Computed values

r2SCAN+rVV10 run on BaSr2Bi2 (P-3m1), absolute temperature 600 K finished: median free path (heat carriers) = 12 nm, median speed (heat carriers) = 1.7 km/s, median lifetime (heat carriers) = 6.5 ps
r2SCAN run on YPtGa (Pnma) finished: vibrational free energy (50 K) = 23 meV/atom, vibrational free energy (100 K) = 18 meV/atom, vibrational free energy (200 K) = -7 meV/atom, vibrational free energy (298 K) = -42 meV/atom, vibrational free energy (600 K) = -196 meV/atom, vibrational free energy (1000 K) = -460 meV/atom
r2SCAN run on CaTi(PO4)2 (C2/m) finished: strongest infrared line = 913 cm-1, strongest infrared line's intensity = 3171 km/mol, total infrared intensity = 14318 km/mol, highest polar longitudinal frequency = 1219 cm-1
r2SCAN run on IrGeP (Pmn2_1) finished: rms displacement at 298 K (Ir, a) = 0.049 Å, rms displacement at 298 K (Ir, b) = 0.051 Å, rms displacement at 298 K (Ir, c) = 0.050 Å, rms displacement at 298 K (Ge, a) = 0.069 Å, rms displacement at 298 K (Ge, b) = 0.057 Å, rms displacement at 298 K (Ge, c) = 0.059 Å
r2SCAN+rVV10 run on AgGaSiSe4 (I-4), at 300 K finished: median free path (heat carriers) = 62 nm, median speed (heat carriers) = 1.8 km/s, median lifetime (heat carriers) = 27 ps
r2SCAN run on SmZn5 (P6/mmm) finished: superconducting temperature at other mu star without 4f moments (0.10) = 1.0 K, superconducting temperature at other mu star without 4f moments (0.16) = 0.25 K
r2SCAN run on ZrTi2O6 (P1) (remark: signs depend on the cell's orientation) finished: Pockels coefficient (r63) = 2.90 pm/V, Pockels coefficient (r41) = 2.86 pm/V, Pockels coefficient (r11) = -1.32 pm/V, Pockels coefficient (r21) = -1.27 pm/V, Pockels coefficient (r31) = -1.04 pm/V, Pockels coefficient (r33) = -0.98 pm/V
r2SCAN and r2SCAN+rVV10 run on MgHgSe2 (Cm) (remark: signs depend on the cell's orientation) finished: Pockels coefficient (r51) = 3.55 pm/V, Pockels coefficient (r53) = -3.23 pm/V, Pockels coefficient (r33) = 2.19 pm/V, Pockels coefficient (r13) = 1.97 pm/V